DFT results

WC predicts that tetragonal WSe₂ in P4₂/mnm has an electronic density of states near the Fermi level (within about 0.2 eV) of 0.626 states/eV per atom. DFT (PBE) predicts that monoclinic NbTi₃O₈ in C2/m (biaxially strained by +2.4% in the (001) plane) (remark: doubtful: the average over energy may be far from the value at the Fermi level itself, and can even change the other way) has an electronic density of states near the Fermi level (within about 0.4 eV) of 0.363 states/eV per atom and a spin polarisation in the vicinity of the Fermi level of 37.49 %. SevenNet-0 (machine-learned potential) predicts that trigonal Ca₂PbF₆ in P3̄m1 (biaxially strained by -0.5% in the (112̄0) plane) has a strain energy per atom of 0.251 meV/atom and an average in-plane normal stress (+ tensile, − compressive) of -0.534 GPa. MACE-MPA-0 (machine-learned potential) gives hexagonal TbYAl₄ in P6/mmm (+2.4% biaxial (112̄0) strain at constant perpendicular cell length) a strain energy per atom of 12.20 meV/atom and an average in-plane normal stress (+ tensile, − compressive) of 3.670 GPa. PBE+D3(BJ) gives trigonal VWMo₂S₈ in P3m1 (with the lattice vectors of NbWMo₂S₈) an electronic density of states near the Fermi level (within about 0.4 eV) of 0.151 states/eV per atom, a spin polarisation in the vicinity of the Fermi level of -25.48 % and a largest local magnetic moment (spin contribution) of 0.763 μ_B. DFT (PBEsol) predicts that orthorhombic ZnIn₂Se₄ in Ama2 has a crystallographic density Dx of 5.488 g/cm3, a nearest-neighbor distance averaged over all atoms of 2.515 Å, a lattice parameter a of 8.033 Å, a b-axis lattice constant of 8.017 Å and a cell parameter along the c axis of 11.48 Å. In the lab, ZnIn2Se4 (defect chalcopyrite, I-4) shows a density of 5.44 g/cm³. DFT (PBEsol) predicts that monoclinic BeZnO₂ in C2/m has an E_f of -1.82 eV/atom. DFT (PBEsol) gives a two-dimensional crystal of Sn₂WCrS₈ (ε_biax = +3% in plane) (remark: doubtful: the average over energy may be far from the value at the Fermi level itself, and can even change the other way) an electronic density of states near the Fermi level (within about 0.2 eV) of 0.390 states/eV per atom. SevenNet-l3i5 (machine-learned potential) gives MnMg4S5 in P3m1 a bulk modulus B of 57 GPa. DFT-LDA predicts that SrCaHf2O6 in P4/mmm (at 4 GPa) has a dilatation ΔV/V of -1.982 %. RPBE gives monoclinic PbGeO₂ in Cm (with the lattice vectors of SnGeO₂) a calculated smallest direct gap of 1.530 eV. DFT (PBE) gives tetragonal Hf₂V₂GeSi in P4mm an E_f of -0.68 eV/atom. PET-OMat-S+D3(BJ) (machine-learned potential) gives HfZr2TiO8 in Cm (+2.25% uniaxial strain along [100]) a cell volume per atom of 13.6 Å³/atom. PBE+D3(BJ) gives LiGaNCl in R3m (on the lattice of LiInNCl) (remark: without LO-TO splitting) a maximum zone-center phonon frequency (no LO-TO splitting) of 434 cm-1. rev-vdW-DF2 predicts that a two-dimensional crystal of Sb₂Se₂Te (ε_biax = +1.5% in plane) has a lowest q = 0 optical phonon frequency ν_opt (minus sign if imaginary) of 45.35 cm-1. SevenNet-0 (machine-learned potential) gives monoclinic NaBiO₃ in C2/m a Voigt–Reuss–Hill shear modulus of 24.17 GPa, a Hill-averaged Young's modulus of 62.83 GPa, a relative energy vs. the R3̄c polymorph of -54.17 meV/atom, a Poisson's ratio (Voigt–Reuss–Hill average) of 0.300, a polycrystalline P-wave velocity of 3.788 km/s and a polycrystalline transverse sound velocity of 2.026 km/s.